First-principles data

r2SCAN meta-GGA predicts that Be_{Ga}–Ge_{Ga} in wurtzite gallium mononitride (in the q = 0 charge state) (remark: such values missed their lab check, which had only other elements) has an initial-state E_B(defective) − E_B(pristine) for Ga 2p, averaged over 2 atoms 2.7 Å from the defect center of 0.03 eV, an initial-state E_B(defective) − E_B(pristine) for Ga 2p, averaged over 2 atoms 3.5 Å from the defect center of -0.14 eV, an initial-state Ga 2p BE shift vs. pristine bulk (one atom, 3.9 Å from defect center) of -0.14 eV, an initial-state E_B(defective) − E_B(pristine) for Ga 2p, averaged over 2 atoms 4.5 Å from the defect center of -0.16 eV and an initial-state Ga 2p BE shift vs. pristine bulk (one atom, 4.6 Å from defect center) of 0.21 eV.